Relaxed structures from a DFT study of the aqueous cleavage of the Si-N bond of SiF3-NHSi(NH2)3 (a cluster model of silicon nitride) by water; 3 further explicit waters

They can include metastable forms and fragments. Learned potentials proposed many of the starting structures.

The reactants' complex (3 F, 15 H, 4 N, 4 O and 2 Si atoms, singlet), relaxed in B3LYP-D4 in a continuum of water:
28
pbc="F F F"
N 1.147 0.325 2.879
Si 0.118 -0.167 1.599
N -1.272 0.859 1.596
N -0.53 -1.765 1.468
N 1.141 0.008 0.203
Si 2.422 1.053 0.022
F 2.909 1.093 -1.497
F 2.108 2.568 0.42
F 3.73 0.699 0.866
O -1.984 -1.77 -1.02
O -2.331 1.022 -1.059
O 0.324 -1.277 -2.365
O -0.326 1.317 -3.008
H 0.74 0.634 3.76
H 2.033 -0.149 3.045
H -2.143 0.464 1.953
H -1.161 1.803 1.967
H 0.144 -2.522 1.341
H -1.204 -2.049 2.18
H 0.884 -0.51 -0.648
H -2.243 -0.82 -1.082
H -1.535 -1.828 -0.138
H -1.612 1.227 -1.699
H -1.906 1.058 -0.166
H -0.532 -1.593 -1.975
H 0.638 -1.982 -2.95
H 0.424 1.902 -2.828
H 0.017 0.402 -2.866

The products' complex (3 F, 15 H, 4 N, 4 O and 2 Si atoms, singlet), relaxed in B3LYP-D4 in a continuum of water:
28
pbc="F F F"
N -1.225 0.155 1.339
Si -1.922 0.363 -0.19
N -1.679 -1.126 -1.248
N -3.61 0.421 -0.065
N -0.959 1.499 -1.05
Si 2.714 1.05 0.444
F 1.351 1.575 1.343
F 3.417 2.51 0.726
F 4.117 0.561 -0.396
O 0.799 -2.021 1.479
O 1.029 -1.834 -1.298
O 1.812 0.842 -0.938
O 2.923 -0.181 1.569
H -0.383 0.686 1.572
H -1.804 -0.037 2.153
H -0.661 -1.395 -1.341
H 0.857 1.102 -0.896
H -4.213 0.295 -0.876
H -4.053 1.018 0.631
H -0.937 2.447 -0.671
H -2.041 -0.999 -2.203
H -1.09 1.56 -2.062
H 1.013 -2.064 -0.339
H -2.166 -1.946 -0.867
H 1.554 -1.409 1.624
H 1.423 -0.934 -1.303
H 0.022 -1.422 1.461
H 3.711 -0.718 1.4

An intermediate (3 F, 15 H, 4 N, 4 O and 2 Si atoms, singlet), relaxed in B3LYP-D4 in a continuum of water:
28
pbc="F F F"
N -2.375 0.197 1.567
Si -1.826 0.102 -0.034
N -1.287 -1.664 -0.14
N -3.118 0.396 -1.084
N -0.418 0.987 -0.417
Si 0.671 0.886 -1.757
F 0.44 1.814 -3.093
F 1.66 2.133 -1.097
F -0.302 -0.349 -2.476
O 2.579 2.099 1.486
O 2.866 -0.619 0.854
O 2.015 -0.121 -1.779
O 0.695 -1.933 1.823
H -3.005 0.945 1.85
H -1.805 -0.122 2.348
H -0.89 -1.86 -1.067
H -2.056 -2.326 0.012
H -4.02 -0.06 -0.967
H -2.958 0.678 -2.048
H -0.17 1.682 0.286
H 2.218 2.223 0.583
H -0.541 -1.873 0.572
H 2.816 0.296 1.212
H 1.513 -1.477 1.489
H 1.841 -0.987 -2.175
H 2.646 -0.5 -0.097
H 0.982 -2.825 2.071
H 1.832 2.279 2.078

An intermediate (3 F, 15 H, 4 N, 4 O and 2 Si atoms, singlet), relaxed in B3LYP-D4 in a continuum of water:
28
pbc="F F F"
N -1.841 -0.377 1.351
Si -1.934 -0.184 -0.37
N -0.873 -1.45 -0.961
N -3.55 -0.168 -0.921
N -1.243 1.307 -0.898
Si 0.344 1.94 -1.084
F 1.029 2.336 -2.518
F 1.381 2.127 0.183
F -0.183 3.535 -0.904
O 1.032 0.26 -1.315
O 3.393 -0.499 -0.543
O 0.753 0.173 2.321
O 2.489 -1.797 1.644
H -2.043 -1.311 1.713
H -2.38 0.295 1.9
H -0.678 -2.22 -0.318
H -1.113 -1.848 -1.871
H -3.769 0.08 -1.884
H -4.218 -0.845 -0.559
H -1.933 2.059 -0.883
H 0.382 -0.547 -1.178
H 1.065 0.919 1.78
H 1.97 0.021 -1.012
H 3.964 0.234 -0.266
H -0.157 -0.029 1.969
H 1.841 -1.106 1.948
H 3.17 -0.99 0.293
H 3.104 -1.913 2.384

An intermediate (3 F, 15 H, 4 N, 4 O and 2 Si atoms, singlet), relaxed in B3LYP-D4 in a continuum of water:
28
pbc="F F F"
N -0.89 -2.982 -1.411
Si -0.351 -1.383 -1.191
N 0.392 -0.45 -2.441
N -1.67 -0.458 -0.673
N 1.029 -1.6 -0.012
Si 0.787 -1.027 1.849
F -0.517 -2.012 1.884
F 0.541 -0.616 3.456
F 2.196 -1.776 2.194
O 0.814 0.522 1.316
O -0.883 3.468 -0.026
O 1.157 1.934 -1.037
O -0.137 2.707 2.519
H -1.734 -3.164 -1.95
H -0.236 -3.758 -1.486
H 1.278 -0.788 -2.82
H -0.212 -0.182 -3.219
H -1.614 0.556 -0.626
H -2.343 -0.828 -0.007
H 1.866 -1.117 -0.357
H 0.506 1.253 1.916
H -0.498 3.042 1.659
H -0.204 2.927 -0.504
H -1.736 3.093 -0.293
H 1.19 1.458 -0.178
H 0.889 1.211 -1.657
H -0.912 2.562 3.082
H 1.294 -2.591 0.016
